compound & case & functional & remark & minimum O(molecule)–Cu(surface) distance [angstrom] & minimum C(molecule)–Cu(surface) distance [angstrom] & maximum relative elongation of the molecule's Ru–O bonds on adsorption [%] & net Bader charge on the adsorbed molecule [e] \\
\hline
clean Cu(111) surface & tris(acetylacetonato)ruthenium adsorbed, 1.48 nm² cell & r2SCAN+rVV10 & a lower, reacted state exists & 2.13 & 2.32 & 4 & -0.54 \\